As measured, AgInSe2 (I-42d) has a refractive index of 2.62 (chalcopyrite, at 10600 nm). We ran rMGGAC on chalcopyrite silver indium selenide in I-42d, No. 122 (remark: doubtful: the run may have ended in a false, metastable or unconverged electronic or spin state) and found that its onset of the high-absorption region (α ≥ 10/μm) is 2.652 eV, its reflectance R at λ = 589 nm is 21.39 %, its n at 589 nm is 2.694, its optical extinction coefficient at a wavelength of 589 nm is 0.249, its n at 193 nm is 2.449 and its optical extinction coefficient at a wavelength of 193 nm is 1.669.
Experimentally, unstrained WSi2 (C11b, I4/mmm) has a refractive index of 1.159 (single crystal, at 193.7 nm, in the basal plane, reflectivity and ellipsometry). When hexagonal tungsten disilicide in P6222, No. 180 (+2% uniaxial strain along [0001], other dimensions held) is calculated with PBEsol, the onset of the high-absorption region (α ≥ 10/μm) is 1.178 eV, the reflectance R at λ = 589 nm is 54.41 %, the n at 589 nm is 4.988, the optical extinction coefficient at a wavelength of 589 nm is 2.812, the n at 193 nm is 2.195 and the optical extinction coefficient at a wavelength of 193 nm is 3.677.
We ran PBEsol on chalcopyrite-type zinc tin phosphide (-1% biaxial strain in the (001) plane) and found that its onset of the high-absorption region (α ≥ 10/μm) is 1.806 eV, its reflectance R at λ = 589 nm is 42.67 %, its n at 589 nm is 4.357, its optical extinction coefficient at a wavelength of 589 nm is 1.304, its n at 193 nm is 1.269 and its optical extinction coefficient at a wavelength of 193 nm is 2.565.
We ran DD-r2SCANH on Li2BiSbS2Cl4 in Amm2 and found that its onset of the high-absorption region (α ≥ 10/μm) is 4.240 eV, its reflectance R at λ = 589 nm is 16.91 %, its n at 589 nm is 2.397, its optical extinction coefficient at a wavelength of 589 nm is 0.000, its n at 193 nm is 2.258 and its optical extinction coefficient at a wavelength of 193 nm is 2.198.
When Ga4PAsSb2 in Amm2 is calculated with TM (remark: doubtful: the cell isn't fully relaxed), the onset of the high-absorption region (α ≥ 10/μm) is 1.701 eV, the reflectance R at λ = 589 nm is 40.81 %, the n at 589 nm is 4.307, the optical extinction coefficient at a wavelength of 589 nm is 0.971, the n at 193 nm is 0.932 and the optical extinction coefficient at a wavelength of 193 nm is 2.530.
When SrTe (Fm-3m) at ambient pressure is measured, the refractive index is 2.408 (at 589 nm). We ran TPSS on CsCl-type SrTe in Pm-3m (at 1 GPa) and found that its onset of the high-absorption region (α ≥ 10/μm) is 1.884 eV, its reflectance R at λ = 589 nm is 29.97 %, its n at 589 nm is 3.278, its optical extinction coefficient at a wavelength of 589 nm is 0.651, its n at 193 nm is 1.499 and its optical extinction coefficient at a wavelength of 193 nm is 2.350.
When Lu2S3 (lutetium sulfide) in R-3m, No. 166 is calculated with PBE0, the onset of the high-absorption region (α ≥ 10/μm) is 4.457 eV, the reflectance R at λ = 589 nm is 16.11 %, the n at 589 nm is 2.341, the optical extinction coefficient at a wavelength of 589 nm is 0.000, the n at 193 nm is 2.929 and the optical extinction coefficient at a wavelength of 193 nm is 1.667.
We ran HSE12s on monoclinic copper germanium sulfide and found that its onset of the high-absorption region (α ≥ 10/μm) is 1.937 eV, its reflectance R at λ = 589 nm is 32.26 %, its n at 589 nm is 3.488, its optical extinction coefficient at a wavelength of 589 nm is 0.674, its n at 193 nm is 2.508 and its optical extinction coefficient at a wavelength of 193 nm is 1.484.
We ran DD-RSH-CAM on AlHf2NbO8 in I-4m2, No. 119 (-1.6% biaxial strain in the (001) plane) and found that its onset of the high-absorption region (α ≥ 10/μm) is 6.663 eV, its reflectance R at λ = 589 nm is 10.36 %, its n at 589 nm is 1.949, its optical extinction coefficient at a wavelength of 589 nm is 0.000, its n at 193 nm is 2.399 and its optical extinction coefficient at a wavelength of 193 nm is 0.095.
We ran LDA on Ge2Li2Se3 in C2/m, No. 12 and found that its onset of the high-absorption region (α ≥ 10/μm) is 1.467 eV, its reflectance R at λ = 589 nm is 50.40 %, its n at 589 nm is 4.344, its optical extinction coefficient at a wavelength of 589 nm is 2.545, its n at 193 nm is 1.400 and its optical extinction coefficient at a wavelength of 193 nm is 1.696.
When SrO2 (strontium peroxide) in Pnma, No. 62 (+1.6% biaxial strain in the (001) plane, other dimensions held) is calculated with r2SCAN, the onset of the high-absorption region (α ≥ 10/μm) is 6.487 eV, the reflectance R at λ = 589 nm is 6.791 %, the n at 589 nm is 1.705, the optical extinction coefficient at a wavelength of 589 nm is 0.000, the n at 193 nm is 1.954 and the optical extinction coefficient at a wavelength of 193 nm is 0.142.
We ran r2SCAN on F6GeLiRb in P312, No. 149 and found that its onset of the high-absorption region (α ≥ 10/μm) is 8.035 eV, its reflectance R at λ = 589 nm is 2.579 %, its n at 589 nm is 1.383, its optical extinction coefficient at a wavelength of 589 nm is 0.000, its n at 193 nm is 1.473 and its optical extinction coefficient at a wavelength of 193 nm is 0.000.